First-principles data

Compound & Symmetry & Method & Result \\
\hline
Ba-In-Ga compound Ba$_{3}$In$_{3}$Ga & C2/m & r2SCAN meta-GGA & Fermi-level DOS projected onto Ba 5d orbitals (per eV per Ba atom) 0.44; Fermi-level DOS projected onto In 5s orbitals (per eV per In atom) 0.026; Fermi-level DOS projected onto In 5p orbitals (per eV per In atom) 0.52; Fermi-level DOS projected onto Ga 4s orbitals (per eV per Ga atom) 0.012; Fermi-level DOS projected onto Ga 4p orbitals (per eV per Ga atom) 0.27 \\
Y-Rh-Pd compound Y$_{7}$Rh$_{2}$Pd$_{2}$ & Imm2 & r2SCAN meta-GGA & Fermi-level DOS projected onto Y 4d orbitals (per eV per Y atom) 0.92; Fermi-level DOS projected onto Rh 4d orbitals (per eV per Rh atom) 0.25; Fermi-level DOS projected onto Pd 4d orbitals (per eV per Pd atom) 0.12 \\
calcium iridium boride Ca$_{3}$Ir$_{8}$B$_{6}$ & Fmmm & r2SCAN meta-GGA & Fermi-level DOS projected onto Ca 3d orbitals (per eV per Ca atom) 0.098; Fermi-level DOS projected onto Ir 5d orbitals (per eV per Ir atom) 0.22; Fermi-level DOS projected onto B 2p orbitals (per eV per B atom) 0.11 \\
Ba-Sr-Ca compound Ba$_{2}$SrCa & Cmmm & r2SCAN meta-GGA & Fermi-level DOS projected onto Ba 5d orbitals (per eV per Ba atom) 0.86; Fermi-level DOS projected onto Sr 4d orbitals (per eV per Sr atom) 0.50; Fermi-level DOS projected onto Ca 3d orbitals (per eV per Ca atom) 0.54 \\